Task: estimate the DD-PBE0 on HSE06 geometries result for the Au_In defect in bixbyite indium(III) oxide (charge +1, spin 1/2, on the In site with 6 O at a mean 2.18 Å, about Ci symmetry, nucleus: In with 6 O at 2.12 to 2.27 Å, 3.38 Å from the atom with the most spin, mean of 2 alike) (remark: this charge is never the stable one; the sign means little, as η is near 1).
Answer: indium-115 quadrupole coupling constant eQV_zz/h 83.6 MHz